Computed values

- tetragonal MnIrCoAl (No. 129): r²SCAN density of states within about 0.2 eV of the Fermi energy 0.602 states/eV per atom, spin polarization ratio near the Fermi energy 25.53 %, Hill shear modulus 96.82 GPa, E_VRH 245.6 GPa, c11 329.6 GPa, c12 64.87 GPa
- rhombohedral Y6IrO12 (No. 148): GGA-PBEsol largest local spin magnetic moment μ_spin 1.545 μB
- tetragonal BaIn2O4 (No. 139): rev-vdW-DF2 elastic Debye temperature θD 354.9 K
- Mn4GeC2As (P-6m2): HSEsol net spin moment 1.5 μB per atom
- tetragonal LaBaO2Br (No. 107): HSE computed Eg^dir 4.732 eV
- orthorhombic LaPtGa2 (No. 65), under biaxial strain of -4.5% in the (010) plane: GGA-PBEsol density of states within about 0.2 eV of the Fermi energy 0.585 states/eV per atom, average in-plane normal stress (+ tensile, − compressive) -8.727 GPa
- tetragonal FeCo2Sn (No. 123), under biaxial strain of -0.8% in the (001) plane: GGA-PBEsol lattice parameter a 4.026 Å, unit-cell edge length c 3.165 Å, calculated density 9.466 g/cm³, average nearest-neighbor distance 2.560 Å, minimum distance from Fe to its nearest neighbors 2.560 Å, first-shell Fe bond distance (max.) 3.165 Å
- hexagonal Y3Pt2Hg3 (No. 189): BEEF-vdW cell volume per atom 24 Å^3/atom